r2SCAN+rVV10 gives C6H5N5 in No. 9 a bulk modulus B of 22 GPa.
r²SCAN gives V3Fe in No. 223 a bulk modulus B of 184 GPa.
r²SCAN gives Ti2O(PO4)2·2H2O in No. 2 a bulk modulus B of 51 GPa.
r²SCAN predicts that LiCaPO4 in No. 159 has a bulk modulus B of 46 GPa.